ferroelectric orthorhombic HfO₂ (210) on a ZnGeN₂ (010) substrate; r²SCAN+rVV10 with HSE06 band edges; valence band offset ΔE_v (positive if lower in the substrate): -1.39 eV; conduction band offset ΔE_c (positive if lower in the substrate): 1.39 eV
R-3 CrCl3(0001) on P-3m1 ZrSe2(0001); r²SCAN+rVV10 with HSE06 band edges; valence band offset ΔE_v (positive if lower in the substrate): -2.38 eV; conduction band offset ΔE_c (positive if lower in the substrate): 0.687 eV
SrTe (100) on a Ba₂NF (011̄2) substrate, lattice match 2; r²SCAN+rVV10; interfacial work of separation: 0.278 J/m2; shortest film–substrate distance: 3.72 Å; interface dipole barrier: 0.475 eV
GeS (100) on an InAs (110) substrate; r²SCAN+rVV10 with HSE06 band edges; valence band offset ΔE_v (positive if lower in the substrate): 0.0430 eV; conduction band offset ΔE_c (positive if lower in the substrate): 1.44 eV
HfGeO₄ (001) on an Ag₂BaGeS₄ (001) substrate; r²SCAN+rVV10 with HSE06 band edges; valence band offset ΔE_v (positive if lower in the substrate): -3.34 eV; conduction band offset ΔE_c (positive if lower in the substrate): 1.28 eV
F-43m BAs(111)B on P-3m1 Pr2O3(0001); r²SCAN+rVV10 with HSE06 band edges (remark: 4f levels left out); valence band offset ΔE_v (positive if lower in the substrate): 2.91 eV; conduction band offset ΔE_c (positive if lower in the substrate): -0.530 eV
Au (110) on an YCuO₂ (112̄2) substrate, lattice match 3; r²SCAN+rVV10 (remark: this method failed a lab check: work of separation); interfacial work of separation: 1.24 J/m2
Fm-3m BaF2(110) on P-43m Cu3VS4(110); r²SCAN+rVV10 with HSE06 band edges; valence band offset ΔE_v (positive if lower in the substrate): -4.49 eV; conduction band offset ΔE_c (positive if lower in the substrate): 2.35 eV
Pm-3m PrMg(100) on Pm-3m SrTiO3(100); r²SCAN+rVV10 with HSE06 band edges (remark: this method failed a lab check: a barrier's change between two metals on one substrate; 4f levels left out); Schottky barrier Φ_n: 0.173 eV; Schottky barrier Φ_p: 3.16 eV
orthorhombic ordered CdTe₀.₂₅Se₀.₇₅ (Pmm2); HSE06 with spin-orbit coupling where it matters, at 300 K; HSE06 hole DOS mass: 0.56 mₑ
ZnSe (100) on a tetragonal BaTiO₃ (100) substrate, lattice match 2; r²SCAN+rVV10; interfacial work of separation: 1.13 J/m2; shortest film–substrate distance: 1.92 Å; interface dipole barrier: 0.140 eV
RbO (011) on a rhombohedral Al₂O₃ (0001) substrate; r²SCAN+rVV10 with HSE06 band edges; valence band offset ΔE_v (positive if lower in the substrate): 2.39 eV; conduction band offset ΔE_c (positive if lower in the substrate): -2.30 eV
Pt (111) on a ZnSiN₂ (100) substrate; r²SCAN+rVV10; shortest film–substrate distance: 2.07 Å; interface dipole barrier: 0.598 eV
Fm-3m CaF2(111) on C2/m Gd3BiO3(001); r²SCAN+rVV10 with HSE06 band edges (remark: 4f levels left out); valence band offset ΔE_v (positive if lower in the substrate): -7.24 eV; conduction band offset ΔE_c (positive if lower in the substrate): 1.63 eV
RbLuO₂ (0001) on a Ge (111) substrate; r²SCAN+rVV10; interfacial work of separation: 0.517 J/m2; shortest film–substrate distance: 3.71 Å; interface dipole barrier: -3.86 eV
Nb₂AlC (0001) on a GaGeTe (0001) substrate; r²SCAN+rVV10 (remark: this method failed a lab check: work of separation); interfacial work of separation: 1.61 J/m2
R-3m Sb(0001) on I-42d CaGeN2(110); r²SCAN+rVV10 with HSE06 band edges (remark: this method failed a lab check: a barrier's change between two metals on one substrate); Schottky barrier Φ_n: 2.09 eV; Schottky barrier Φ_p: 1.92 eV
PtSTe/Mo₀.₂₅W₀.₇₅S₂ heterobilayer; r²SCAN+rVV10 with HSE06 band edges (remark: this method failed a lab check: barrier for holes); valence band offset ΔE_v (positive if lower in the top layer): -0.924 eV
AlGaAs (Al content 6.25%)/InGaAs (In content 25%) heterostructure (substrate: GaAs(001)); HSE06 + spin-orbit coupling; conduction band offset ΔE_c (positive if lower in the first layer): -0.280 eV; valence band offset ΔE_v (positive if lower in the second layer): -0.144 eV; calculated band gap E_g of the first layer: 1.37 eV; calculated band gap E_g of the second layer: 0.950 eV
AlAs (100) on a tetragonal HfO₂ (001) substrate; r²SCAN+rVV10; interfacial work of separation: 1.05 J/m2; shortest film–substrate distance: 1.81 Å; interface dipole barrier: 0.837 eV
PbCl₂ (100) on a Si (110) substrate, lattice match 4; r²SCAN+rVV10; interfacial work of separation: 1.03 J/m2; shortest film–substrate distance: 2.13 Å; interface dipole barrier: 0.257 eV
R-3c Ga2O3(0001) on R-3 MgTiO3(0001); r²SCAN+rVV10 with HSE06 band edges; valence band offset ΔE_v (positive if lower in the substrate): 0.779 eV; conduction band offset ΔE_c (positive if lower in the substrate): 0.147 eV
ZnCr₂O₄ (111) on a K₂SO₄ (100) substrate; r²SCAN+rVV10 with HSE06 band edges; valence band offset ΔE_v (positive if lower in the substrate): 1.80 eV; conduction band offset ΔE_c (positive if lower in the substrate): -1.53 eV
tetragonal GeO₂ (110) on a GaAs (110) substrate; r²SCAN+rVV10; interfacial work of separation: 0.666 J/m2; shortest film–substrate distance: 1.90 Å; interface dipole barrier: 1.90 eV